DFT results

Compound; Space group; Case; Method; Harmonic mean of the directional hole effective masses [m_0]; Maximum spin magnetic moment on a single atom [Bohr magnetons]; Strain energy E_s [meV/atom]; Tangential stress [GPa]
Sr2HgCrS4; P4/mmm, No. 123; +1.5% [001]/[100] shear strain; DFT-PBEsol; 0.147; 2.800; 0.020; 0.018